crystal; space group; case; method; remark; result; measured
Bi2Sb2Se3STe2; #160; -; PET-OMAD-S+D3(BJ) (machine-learned potential); -; "G_Hill 25.28 GPa; Young's modulus E in the Hill approximation 64.13 GPa; maximum phonon frequency at Γ (simulation cell) 222.3 1/cm; configurational energy (Pm ordering taken as zero) -1.749 meV per atom; VRH Poisson's ratio 0.269"; -
NiPS3; #12; -; rev-vdW-DF2; -; heat of formation -0.35 eV atom⁻¹; -
Na3ScCl6; P21/c; -; r2SCAN+D3(BJ); -; average high-frequency dielectric constant 2.725; -
HfZrS4; P-4m2; on the lattice of HfVS4; RPBE; -; calculated E_gap 0.45 eV; -
Zn6WTeN8; Pm; +1.2% uniaxial strain along [001]; DFT (PBEsol); -; cell volume per atom 12.4 Å³/atom; -
stannite Cu2MnSnS4; -; -0.75% (100) biaxial strain; DFT (PBE); -; "c-axis length 10.81 angstrom; ρ 4.327 g/cm^3; ⟨dNN⟩ 2.344 angstrom; shortest Cu–X distance (X in the first shell) 2.315 angstrom; first-shell Cu bond distance (max.) 2.319 angstrom; εzz (z normal to the (100) plane) 0.997 %"; unstrained Cu2MnSnS4 (tetragonal, I-42m): c = 10.812 Å, density 4.38 g/cm³
CdSnPBi; #160; lattice parameters set to CdSnPSb values; DFT (PBEsol); doubtful; density of electronic states g(E) within roughly 0.2 eV on either side of the Fermi level 0.056 states/eV per atom; -
FeCoF4; #65; -2.4% strain applied along the [010] axis; DFT (PBE); "doubtful; without LO-TO splitting"; ω_max(Γ) 449 1/cm; -
Bi4Se3Te3; #6; +1.5% (001) biaxial strain; HSE06 hybrid DFT; doubtful: the k-points may have missed a band edge, or a crossing of bands; calculated E_gap 1.09 eV; -
PbMnSiO4; Pnma; -; PBE+U; -; largest local magnetic moment (spin contribution) 4.630 Bohr magnetons; -
Hf3ZrC4; R-3m; -2.25% uniaxial strain along [0001], other dimensions held; DFT (PBE); -; "density of electronic states g(E) within roughly 0.2 eV on either side of the Fermi level 0.139 states/eV per atom; E(ε) − E(0) 9.550 meV per atom; applied uniaxial stress (σ > 0 for tension) -10.58 GPa"; -
LiAc4HgGe2; #166; -; WC; -; calculated E_gap 0.00 eV; -